Calculated properties

[RPBE at r2SCAN's lattice] cubic boron nitride, C(B)-H(i) complex, charge state -2, C1 symmetry, close to Cs: bond length H-C (at the defect) = 1.039 Å